wurtzite GaN with 8.33% of the anions replaced by As, stress-free conditions, Ga48N44As4 computational cell, concerted polarization reversal of the whole cell via the layered hexagonal geometry by r2SCAN+rVV10 (remark: this method missed its lab check; real films switch at far lower fields) -> intrinsic coercive field for forward switching, from the steepest slope of the energy path 39.4 MV/cm, intrinsic switching field from the maximum slope of the energy path, backward 39.4 MV/cm
wurtzite GaN alloyed with Sc at 25% of cation sites, where Sc-containing and Sc-free basal cation planes alternate, stress-free conditions, Ga36Sc12N48 computational cell, concerted polarization reversal of the whole cell via the layered hexagonal geometry by r2SCAN meta-GGA (remark: the same calculation in r2SCAN+rVV10 missed its lab check; real films switch at far lower fields) -> intrinsic coercive field for forward switching, from the steepest slope of the energy path 31.4 MV/cm, intrinsic switching field from the maximum slope of the energy path, backward 31.3 MV/cm
polar orthorhombic (Pca21) HfO2 with In on 12.5% of the cation sites and compensating vacancies on 3.12% of the O sites, unstressed, one Hf28In4O62 SQS, uniform polarization inversion, polar → tetragonal → reversed polar by DFT-LDA (remark: the same calculation in r2SCAN+rVV10 missed its lab check; the tetragonal structure is no minimum here, so the path may pass by others; real films switch at far lower fields) -> intrinsic coercive field for forward switching, from the steepest slope of the energy path 14.5 MV/cm, intrinsic switching field from the maximum slope of the energy path, backward 7.4 MV/cm
polar orthorhombic (Pca21) HfO2 with Ni on 3.12% of the cation sites and compensating vacancies on 1.56% of the O sites, unstressed, one Hf31NiO63 SQS, uniform polarization inversion, polar → tetragonal → reversed polar by DFT (PBEsol) (remark: the same calculation in r2SCAN+rVV10 missed its lab check; the tetragonal structure is distorted; real films switch at far lower fields) -> intrinsic coercive field for forward switching, from the steepest slope of the energy path 24.7 MV/cm, intrinsic switching field from the maximum slope of the energy path, backward 13.1 MV/cm